DFT results

Calculations on H2O adsorbed on a full inhibitor layer of butylphosphonic acid (bound by BuPO3H2 → PC4H10O3* + ½ H2; 5.2 per nm²) on bare c-TaN(100) (distorted) (supercell area of 1.54 nm²) with r2SCAN+rVV10 (remark: the ideal slab's distortion is peculiar to this cell; the reference surface relaxed to a lower form) yield a minimum interatomic distance between H of the adsorbed molecule and C of the substrate surface of 2.63 angstrom and a net charge of the adsorbed molecule by Bader charge analysis of 0.00 e.
With r2SCAN+rVV10, we obtain for H2O adsorbed on a full inhibitor layer of pyridine (bound by pyridine → C5H4N* + ½ H2; 4.6 per nm²) on clean (110) facet of Mo (supercell area of 1.54 nm²) a minimum interatomic distance between H of the adsorbed molecule and C of the substrate surface of 2.21 angstrom and a net charge of the adsorbed molecule by Bader charge analysis of -0.04 e.